Q: What does r²SCAN+rVV10 give for the reaction Mg-O-H* + AlMe3 → Mg-O-AlMe2* + CH4 (next cycle's ligand exchange; following O-H* + MgCp2 → O-Mg(C5H5)* + CpH and then O-Mg(C5H5)* + H2O → O-Mg(OH)* + CpH; the grafted Mg is bonded to two O and one OH of the surface) on α-cristobalite SiO2(101) with 4.9 single silanols per nm² (1.63 nm² cell) (remark: this method missed its lab check on barriers; other bonds change too; the reference surface relaxed to a lower form; the starting fragment isn't quite the equation's; the surface rearranged as it relaxed)?
A: The energy barrier relative to the adsorbed reactants is 1.12 eV.

Q: What does r²SCAN+rVV10 give for the etch step (*Ge)Ge(OH)3 + H2O(g) + NH3(g) → *GeH + Ge(OH)4(g) + NH3(g) (H2O breaking the last Ge-Ge back bond, with NH3 as the proton's relay; once the site has reacted with 2 H2O) on slab of Ge(111) whose top-layer atoms are each capped with one H (lateral cell size: 1.25 nm²) (remark: this method missed its lab check on barriers)?
A: The activation barrier relative to the adsorbed reactants is 0.98 eV, the TS energy relative to isolated reactants is -0.03 eV and the maximum energy increase from any state to any later state along the reaction path, counting desorption is 1.02 eV.